DFT results

compound  symmetry  case  functional  remark  formation enthalpy [eV atom⁻¹]  experiment
AlCdGaS4  I-4  -  PW91  doubtful: it includes the strain energy of another functional's geometry  -0.85  -
Pd3PtS4Se4  P-1  -  MACE-MPA-0 (machine-learned potential)  doubtful: it relaxed to a cell whose proportions differ from the given one's by over 8%  -0.28  -
GeBiSbTe4  R3m  sheet, 1 layer  optB88-vdW  doubtful: it includes the strain energy of another functional's geometry  -0.08  -
Co2Ge3Hf3  Cmcm  -  DFT (PBEsol)  -  -0.72  -
spinel CdIn2O4  Fd-3m  -  PBE+D3(BJ)  doubtful: it includes the strain energy of another functional's geometry  -1.48  -
CSi7  P3m1  -  DFT (PBE)  doubtful: it includes the strain energy of another functional's geometry  0.24  -
W2As2IBr  Pm  -  r2SCAN+D3(BJ)  -  0.08  -
titanium orthosilicate (TiSiO4)  P2/c  -  SevenNet-0+D3(BJ) (machine-learned potential)  -  -2.86  -
AgBa3N  P63/mmc  -  DFT (PBEsol)  -  -0.38  -
4H-lead iodide  -  -  r2SCAN+rVV10  -  -1.01  PbI2 (trigonal, P-3m1): formation enthalpy -175.5 kJ/mol (298 K)
Ti2RuAl3  I-4m2  -  DFT (PBEsol)  -  -0.47  -
As2Ba3O8  R-3m  -  SevenNet-0 (machine-learned potential)  -  -2.32  formation enthalpy -3421.7 kJ/mol, or -2.728 eV/atom (298.15 K)